| Formula | Symmetry | Case | Theory | Energy of substitution [eV] |
|---|---|---|---|---|
| NiCo2FeB4 | Pm | carbon-for-boron substitution (C_{B}) (site 3 of 4), 1 of 16 replaced | r2SCAN+rVV10 | 2.21 |